{"compound": "Mg4RhCu", "space_group": "I422, tetragonal", "method": "DFT-r2SCAN", "unit-cell edge length a [Å]": 6.304, "unit-cell edge length c [Å]": 5.396, "theoretical density [g/cm3]": 4.084, "avg. NN distance rNN [Å]": 2.688, "shortest interatomic distance [Å]": 2.688}
{"compound": "Rb3MgH5", "space_group": "I4/mcm, tetragonal", "method": "DFT-r2SCAN", "unit-cell edge length a [Å]": 7.886, "unit-cell edge length c [Å]": 12.29}
{"compound": "Ru", "system": "Cu_Ru defect, 4.17% Cu doping, +1.6% biaxial strain in the (0001) plane", "method": "DFT-PBEsol", "unit-cell edge length a [Å]": 2.732, "unit-cell edge length c [Å]": 4.199, "average distance from the impurity site to the 12 nearest atoms [Å]": 2.685, "change in average atomic volume [%]": -0.242}
{"compound": "wurtz-stannite MgCu2SiSe4", "system": "Fe_Mg defect, site fraction 1/8", "method": "DFT-HSE06", "unit-cell edge length a [Å]": 7.970, "unit-cell parameter b [Å]": 6.830, "unit-cell edge length c [Å]": 6.533, "average distance from the impurity site to the 4 nearest atoms [Å]": 2.517, "change in average atomic volume [%]": -0.337}
{"compound": "Pb2TaRuO6", "space_group": "R-3, rhombohedral", "system": "Ga_Pb defect, site fraction 1/6", "method": "DFT-r2SCAN", "unit-cell edge length a [Å]": 5.653, "unit-cell edge length c [Å]": 13.77, "average distance from the impurity site to the 12 nearest atoms [Å]": 2.849, "change in average atomic volume [%]": -0.776}
{"compound": "CdZn5S3Se3", "space_group": "Cm", "system": "B substituting for Zn (site 3 of 5), 1 in 15", "method": "DFT-r2SCAN", "unit-cell edge length a [Å]": 14.60, "unit-cell parameter b [Å]": 3.916, "unit-cell edge length c [Å]": 9.433, "average distance from the impurity site to the 4 nearest atoms [Å]": 2.101, "change in average atomic volume [%]": -1.768}
{"compound": "Ga4B2As3Sb3", "space_group": "P3m1, trigonal", "system": "Sn_Ga defect (site 2 of 4), 25% Sn doping", "method": "DFT-r2SCAN", "unit-cell edge length a [Å]": 3.927, "unit-cell edge length c [Å]": 21.35, "average distance from the impurity site to the 4 nearest atoms [Å]": 2.941, "change in average atomic volume [%]": 4.553}
{"compound": "LaPd4Ge2", "space_group": "P42/mnm", "system": "Sn substituting for Ge, 1 in 8", "method": "DFT-r2SCAN", "unit-cell edge length a [Å]": 7.996, "unit-cell edge length c [Å]": 3.948, "average distance from the impurity site to the 6 nearest atoms [Å]": 2.674, "change in average atomic volume [%]": 1.614}
{"compound": "Ba2CoZnN", "space_group": "P4/mmm", "system": "Mg substituting for Co, 1 in 6", "method": "DFT-r2SCAN", "unit-cell edge length a [Å]": 5.802, "unit-cell edge length c [Å]": 3.628, "average distance from the impurity site to the 2 nearest atoms [Å]": 2.090, "change in average atomic volume [%]": 3.221}
{"compound": "Cu6GaO8", "space_group": "I4/mmm, tetragonal", "system": "Au_Cu defect, site fraction 1/12", "method": "DFT-r2SCAN", "unit-cell edge length a [Å]": 6.443, "unit-cell edge length c [Å]": 8.974, "average distance from the impurity site to the 4 nearest atoms [Å]": 2.000, "change in average atomic volume [%]": 2.372}
{"compound": "BaAl2O4", "space_group": "P6322", "system": "Br substituting for O (5-fold site), 4.17% Br", "method": "DFT-HSE06", "unit-cell edge length a [Å]": 5.271, "unit-cell edge length c [Å]": 9.080, "average distance from the impurity site to the 2 nearest atoms [Å]": 2.665, "change in average atomic volume [%]": 4.674}
{"compound": "Ru3CoRh2Al6", "space_group": "Cmmm", "method": "DFT-r2SCAN", "unit-cell edge length a [Å]": 4.188, "unit-cell parameter b [Å]": 12.56, "unit-cell edge length c [Å]": 5.910}
{"compound": "HfMnPd14", "space_group": "P4/mmm", "method": "DFT-PBEsol", "unit-cell edge length a [Å]": 5.505, "unit-cell edge length c [Å]": 7.794}
{"compound": "VP2O7", "space_group": "P21", "system": "Nb substituting for V, 1 in 4", "method": "DFT-r2SCAN", "unit-cell edge length a [Å]": 4.851, "unit-cell parameter b [Å]": 8.016, "unit-cell edge length c [Å]": 6.997, "average distance from the impurity site to the 6 nearest atoms [Å]": 1.967, "change in average atomic volume [%]": 4.039}
{"compound": "Hf3TaFe4", "space_group": "P4/mmm, tetragonal", "method": "DFT-r2SCAN", "unit-cell edge length a [Å]": 3.108, "unit-cell edge length c [Å]": 12.48, "theoretical density [g/cm3]": 12.95, "avg. NN distance rNN [Å]": 2.680, "shortest interatomic distance [Å]": 2.643}
{"compound": "CaSr3Ni", "space_group": "Fmm2, orthorhombic", "method": "DFT-PBEsol", "unit-cell edge length a [Å]": 8.232, "unit-cell parameter b [Å]": 8.252, "unit-cell edge length c [Å]": 11.63, "theoretical density [g/cm3]": 3.041, "avg. NN distance rNN [Å]": 2.828, "average distance from Ni to its 6 nearest neighbors [Å]": 2.876}
{"compound": "Sr2ZnSb2", "space_group": "Cmc21, orthorhombic", "system": "Ga_Zn defect, site fraction 1/6", "method": "DFT-r2SCAN", "unit-cell edge length a [Å]": 4.711, "unit-cell parameter b [Å]": 17.46, "unit-cell edge length c [Å]": 7.914, "average distance from the impurity site to the 4 nearest atoms [Å]": 2.863, "change in average atomic volume [%]": 0.544}
{"compound": "Mg2Ga", "space_group": "R32, rhombohedral", "method": "DFT-PBEsol", "unit-cell edge length a [Å]": 5.334, "unit-cell edge length c [Å]": 14.63, "theoretical density [g/cm3]": 3.272, "avg. NN distance rNN [Å]": 2.998, "shortest interatomic distance [Å]": 2.993, "lab value": "Mg2Ga (P-62c): density = 3.25 g/cm³ (single crystal, X-ray density)"}
{"compound": "Ni2Cu4Al", "space_group": "R3m, rhombohedral", "method": "DFT-PBEsol", "unit-cell edge length a [Å]": 2.562, "unit-cell edge length c [Å]": 42.30}
{"compound": "InAl5As2Sb4", "space_group": "P3m1, trigonal", "system": "Si_Al defect (site 3 of 5), site fraction 1/20", "method": "DFT-r2SCAN", "unit-cell edge length a [Å]": 4.308, "unit-cell edge length c [Å]": 20.98, "average distance from the impurity site to the 4 nearest atoms [Å]": 2.527, "change in average atomic volume [%]": 0.062}
{"compound": "Cu2GeTe3", "space_group": "Cm, monoclinic", "system": "Re_Ge defect, site fraction 1/5", "method": "DFT-r2SCAN", "unit-cell edge length a [Å]": 7.311, "unit-cell parameter b [Å]": 12.61, "unit-cell edge length c [Å]": 4.263, "average distance from the impurity site to the 4 nearest atoms [Å]": 2.547, "change in average atomic volume [%]": -0.705}
{"compound": "TaW4Ge2Si8", "space_group": "I4/mmm, tetragonal", "method": "DFT-r2SCAN", "unit-cell edge length a [Å]": 3.240, "unit-cell edge length c [Å]": 39.79}
{"compound": "Sc3ZnGa2", "space_group": "P-3m1, trigonal", "method": "DFT-r2SCAN", "unit-cell edge length a [Å]": 4.716, "unit-cell edge length c [Å]": 11.56}
{"compound": "MgFePd6", "space_group": "P4/mmm, tetragonal", "method": "DFT-PBEsol", "unit-cell edge length a [Å]": 3.863, "unit-cell edge length c [Å]": 7.722, "theoretical density [g/cm3]": 10.36, "avg. NN distance rNN [Å]": 2.696, "average distance from Mg to its 12 nearest neighbors [Å]": 2.762}